DFT results

compound  system  theory  remark  quadrupole coupling C_Q of ¹⁷O [MHz]
low-density a-InGaZnO₄ (ρ = 5.24 g/cm³)  O atom (bonded to 2 In and 2 Zn; 2.57 Å from the defect) at interstitial H (charge +1; as a hydroxyl; nearest metals Ga at 2.3 Å, Zn at 2.5 Å, In at 2.6 Å, Ga at 2.8 Å and Zn at 3.4 Å)  LAK on r2SCAN geometries  such values missed their lab check; a learned potential made the glass; includes a lasting rearrangement of the glass  -2.18